First-principles data

* SnSiCO6 in P2: SevenNet-0+D3(BJ) (machine-learned potential) (remark: without LO-TO splitting) top optical phonon 1185 cm-1
* Ba3Sn2Te7 in I4/mmm: LDA density of states within about 0.4 eV of the Fermi level 0.368 states/eV per atom